[hybrid DFT (HSE06)] boron nitride (space group F-43m), complex formed by C on the N site and C on the N site, charge -1, spin 1/2, about C2v symmetry, nucleus: C with 4 B at 1.56 to 1.62 Å, part of the defect and with the most spin, mean of 2 alike: smallest-magnitude principal value of the ¹³C hyperfine tensor = 0.96 MHz, intermediate-magnitude principal value of the ¹³C hyperfine tensor = 1.02 MHz, largest-magnitude principal value of the ¹³C hyperfine tensor = 93.9 MHz, core-polarization contribution to the ¹³C isotropic hyperfine coupling constant = -33.7 MHz